Sr5CaSn2O2 [I4/mmm] by MACE-MPA-0 (machine-learned potential) => transverse speed of sound in a polycrystal 2.827 km/s, elastic Debye temperature 310.5 K
Sr₂Ni₂Si₅Ge [Amm2, orthorhombic], P = 2 GPa by PBEsol => lowest optical phonon at the zone centre (negative if imaginary) 112.1 cm⁻¹